Calculated properties

* B6P (R-3m), at 6 GPa: AM05 lowest optical phonon at the zone centre (negative if imaginary) 324.7 cm⁻¹